Simulation summary

1. SrI₂ (space group R3̄m), ultrathin sheet, 2-layer: r2SCAN+D4 hole conductivity effective mass (directional harmonic mean) 3.615 m_0
2. Co3Cu3Te8 (space group R-3m), neutral Cu-on-Te antisite (next to 2 Co and 2 Cu), 28-atom cell, from the pure elements: PET-OMat-S (machine-learned potential) E_f 2.04 eV
3. (110) Sc₅SiS₄ surface (space group I4/m), 5.8-Å-thick slab: LDA (remark: doubtful: it includes the strain energy of another functional's geometry) E_surf 1.14 J m⁻²
4. BiSbSeTe₂, ultrathin sheet: MS1 (remark: doubtful) CBM depth below vacuum 4.43 eV
5. (112̄0) CaIrGaAl surface (space group R3m), 4.3-Å-thick slab: vdW-DF-cx E_vac − EF 2.71 eV
6. Ga7HgP4As4 (space group P1), far pair: HSE06 theoretical largest energy gap near the Fermi level 0.562 eV, theoretical E_gap (HOMO-LUMO) 0.562 eV
7. Ir2 Rh1 Te6 (space group No. 12), Bi incorporated on the Ir sublattice, 1 out of 12: PBEsol DOS near EF (about ±0.4 eV) 0.339 states/eV per atom
8. CoNi2Al2 (space group I4/mmm), (001) surface, 14.4 Å film: r²SCAN E_vac − EF 4.76 eV
9. (112̄0) Hf₂C surface (space group R3̄m), 8.1-Å-thick slab: PBEsol (remark: doubtful: the average over energy may be far from the value at the Fermi level itself, and can even change the other way) DOS near EF (about ±0.2 eV) 0.744 states/eV per atom
10. ZnGa₂S₂TeSe (space group P1): HSE06 formation energy from the elements -0.72 eV/atom
11. WV2O6 (space group P42/mnm), Sc substituting for W, 1 in 4: r²SCAN DOS near EF (about ±0.4 eV) 0.349 states/eV per atom, spin polarization near the Fermi level 99.54 %, total magnetic moment per cell 13 Bohr magnetons, maximum site-projected spin moment 1.516 Bohr magnetons
12. (101) Ti₅Te₄ surface (space group I4/m), 3.4-Å-thick slab: r²SCAN mean nearest-neighbor separation 2.611 Å, slab thickness d between the centres of the outermost atoms 3.815 Å, shortest interatomic distance d_min 2.443 Å
13. Ta₂O₅ (space group Pmmn), Y-on-Ta substitution (YTa), 12.5% Y doping: BLYP (remark: doubtful: the moment doesn't fit the electron count, so bands are partly filled on this k-mesh) theoretical largest energy gap near the Fermi level 1.880 eV, theoretical E_gap (HOMO-LUMO) 0.000 eV; vs experimental value: undoped Ta2O5 (phase not stated): band gap = 4.0 eV (approximate)
14. NbTi₃O₈ (space group Immm), neutral Ti vacancy (VTi) (site 2 of 2), 36-atom supercell, referenced to the pure elements: MACE-MPA-0 (machine-learned potential) E_f 5.58 eV
15. Sc₂IrPt₃ (space group R3̄m): PBEsol bulk modulus 210 GPa
16. SnPtS₂Se₂, neutral Sn vacancy (VSn) in a sheet, 36-atom simulation cell: HSE06 (remark: doubtful) CBM depth below vacuum 4.75 eV
17. (100) WAg surface (space group Cmme), 4.7-Å-thick slab: EAM (force field) E_surf 1.86 J m⁻²
18. NaAlSi (space group P4/nmm), neutral Na vacancy (VNa), 24-atom supercell, referenced to the pure elements: PBEsol (remark: doubtful) E_f 1.03 eV
19. Cd₂TaNbO₇ (space group Cm): r2SCAN-L (remark: doubtful) hole conductivity effective mass (directional harmonic mean) 1.835 m_0
20. (112̄0) TlSbTeO₆ surface (space group P312), 5.3-Å-thick slab: HSE06 CBM depth below vacuum 3.65 eV
21. (001) TaW₃Mo₈ surface (space group Immm), 14.2-Å-thick slab: WC (remark: doubtful: it includes the strain energy of another functional's geometry) E_surf 3.78 J m⁻²
22. Cs₄TlBi₃ (space group Pmm2), neutral Tl vacancy (VTl), 32-atom supercell, referenced to the pure elements: HSE06 (remark: doubtful: it includes the strain energy of another functional's geometry) E_f 0.90 eV
23. (001) Mn₆FeCo₅ surface (space group Immm), 17.8-Å-thick slab: r²SCAN (remark: doubtful) E_surf 2.89 J m⁻²
24. Ag₅Al₇ (space group Pm), neutral C interstitial defect (Cᵢ), 24-atom supercell, Al-rich conditions: r2SCAN+D3(BJ) E_f 1.24 eV